DFT results

crystal  space group  case  functional  remark  result
gas-phase dissociative electron attachment e⁻ + CrCp(OH) → CrCp⁻ + OH  -  -  B2GP-PLYP-D3(BJ)//ωB97X-D3(BJ)  not checked against measurements  0 K thermochemical limit for the reaction 3.55 eV
non-crystalline La2Si2O7  -  reaction Si-O + H2 → Si-H + H-O of one molecule with one Si-O bond, at one 1.63 Å bond picked for a low transition state, with the attacked Si bonded to 4 O, and the leaving O to 1 Si and 2 La at angles of 99° and 124° to the bond  PBE0-D3(BJ) on r2SCAN+rVV10 geometries  a learned potential made the glass; the highest of 2 saddles; a higher saddle may lie on the way  calculated gamma-point energy gap of the simulation cell at the TS geometry 5.51 eV
monoclinic ZrO2  P21/c  C on O's site next to Hf on Zr's site, charge -1, spin 1/2, on the O site with 4 Zr at a mean 2.21 Å, about C1 symmetry, nucleus: Zr with 6 O at 2.05 to 2.31 Å and 1 C at 2.27 Å, 2.27 Å from the atom with the most spin  HSE06 hybrid DFT  this charge is never the stable one; the isotropic part is numerically unsure by about 3 MHz; the isotropic part lacks core polarization  A(⁹¹Zr) principal value (smallest in magnitude) -68.6 MHz; zirconium-91 principal hyperfine coupling (intermediate in magnitude) -71.6 MHz; ⁹¹Zr hyperfine interaction tensor eigenvalue of greatest magnitude -127 MHz
interstitial H in amorphous SnO2  -  charge -1, as a hydroxyl whose O is bonded to Sn at 2.18 Å, Sn at 2.19 Å, with the next O 1.77 Å from H  r2SCAN meta-GGA  a learned potential made the glass; this method's wavenumbers just missed their lab check  harmonic O-H stretching frequency 3318 cm^-1; O–H distance 0.987 Å; Bader net charge on hydrogen 0.62 e
InGaZnO4  P2/m, no. 10  tin–tungsten complex (Sn_Ga–W_In), with its cations ordered, on the In site with 6 O neighbours at a mean 2.19 Å, net spin 1 μB at charge +3 and 2 μB at charge +2  HSE06 + one-dimensional multiphonon theory  the same atoms are lower as another defect; the pair isn't bound at some charges; from an extrapolated curve; other routes probably dominate; such values missed their lab check badly, and real capture can be far faster  electron capture cross section by direct multiphonon emission at 300 K for the defect in charge state +3 6.1e-16 cm²; electron capture cross section by direct multiphonon emission at 150 K for the defect in charge state +3 1.2e-15 cm²; electron capture cross section by direct multiphonon emission at 450 K for the defect in charge state +3 4.1e-16 cm²; electron capture coefficient C_n at 300 K by direct multiphonon capture, initial charge state +3 1.4e-08 cm³/s; E_σ for electron capture near 300 K, initial charge state q = +3 -0.02 eV
the transition state for diffusion of B into the stepped Ru(10-15) surface  -  1.0 B atoms/nm², between its most stable site up to 2.15 Å deep and that 2.15 to 4.3 Å deep  rev-vdW-DF2  -  B vib. freq. (fixed host, lower of 2 modes ⊥ to path) 785 cm^-1; larger of the two boron normal-mode frequencies transverse to the reaction path with the host immobilized 855 cm^-1
N on O's site near the interface of amorphous Al2O3 on amorphous InGa3Zn2O8  -  6.3 Å into the amorphous InGa3Zn2O8 from interface 1  r2SCAN meta-GGA  one site in one model; a metastable level in HSE06; the glass itself may hold the carrier; includes a wider rearrangement of the stack; its depth differs with its charge; the same calculation in HSE06 missed its lab check  Fermi level above the amorphous InGa3Zn2O8 VBM at which charge states +2 and +1 have equal formation energy 1.21 eV
IrAl  Pm-3m, no. 221  antimony diffusion via vacancies, on Ir's site, paired with a vacancy of Ir  r2SCAN meta-GGA  -  net atomic charge of Sb from Bader analysis, lowest-energy state -0.52 e; Sb magnetic moment in the lowest-energy configuration 0 μ_B; relaxation volume in the lowest-energy state 6.1 Å³; d_min(Sb-Al) in the lowest-energy configuration 2.67 Å; d_min(Sb-Ir) in the lowest-energy configuration 2.83 Å